[HSE06] alpha-silicon nitride (No. 159), chromium at an interstitial site (remark: further charges may be stable): ZPL energy for electron capture by the +2 charge state = 4.13 eV, relaxation energy for electron capture in charge state +2 = 1.07 eV, mean phonon energy of the q → q − 1 electron-capture transition with q = +2 = 67 meV, lower bound on the HR factor for electron capture at charge +2 = 16.0, classical electron capture barrier for charge state +2 = 2.17 eV, luminescence peak if a centre of charge +2 captures an electron radiatively = 3.05 eV